Calculated properties

When Y₃NiGa₃Sn₂ in No. 189 is calculated with DFT-r2SCAN, the bulk modulus is 73 GPa. We ran DFT-r2SCAN on Mn₈Ga₄CN₃ in No. 164 and found that its bulk modulus is 93 GPa. We ran DFT-r2SCAN on K2SnSi3O9 in R3 and found that its bulk modulus is 49 GPa. When Cu₃Se₂ in No. 155 is calculated with DFT-r2SCAN, the bulk modulus is 74 GPa.